DFT results

formula, space group, case, theory, remark, result
hexagonal niobium telluride (Nb3Te4), P63/m, "Se_{Te} center (6-fold site), 1 out of 16", PBEsol, -, substitution energy -0.8 eV
trigonal HfLaSbO6(11-20), P312, thickness t = 10.8 Å, SevenNet-l3i5 (machine-learned potential), -, surface energy 1.1 J/m²
tetragonal Al2CS(110), I-42d, thickness t = 7.1 Å, HSE06, -, ionization potential 5.7 eV
wolframite-type gallium tantalate, -, "Ag_{Ta} center, 1 out of 8", LDA, doubtful: it includes the strain energy of another functional's geometry, substitution energy 13.0 eV
triclinic Sn7SiGe8, P1, "neutral v_{Ge} center (site 6 of 8), supercell size: 32 atoms", HSE06, -, calculated gap between filled and empty levels 0.000 eV
PdNi, P3m1, "(11-20) surface, 5.3 Å film", PBEsol, -, density of states within about 0.2 eV of the Fermi level 1.703 states/eV per atom; spin polarisation near the Fermi level -71.09 %; largest spin moment on one atom 0.921 μB
tetragonal Sc5PSe4, I4/m, -, PBEsol, -, density of states within about 0.4 eV of the Fermi level 0.494 states/eV per atom
tetragonal copper cadmium tin telluride (Cu2CdSnTe4), I-42m, "Ti_{Cd} center, 1 out of 4", r2SCAN, -, lattice constant a 6.252 Å; lattice constant c 12.36 Å; mean distance from the doped site to its 4 nearest neighbours 2.668 Å; change in volume per atom -0.152 %